With DFT (PBEsol), we obtain for Cl3InMn [#160] (remark: not the ground state) a ΔE_f of -0.91 eV atom⁻¹.

With GW (G0W0@PBEsol), we obtain for ordered Ga0.75Al0.25P [#115] a computed bandgap of 2.10 eV.

With DFT (r2SCAN), we obtain for CdTe (+1.2% uniaxial strain parallel to [111]) an E_strained − E_unstrained of 0.726 meV atom⁻¹ and a stress along the uniaxial loading direction (positive for tension) of 0.618 GPa.

With SevenNet-0 (machine-learned potential), we obtain for B2NP [#156] a cell volume per atom of 8.7 Å³/atom.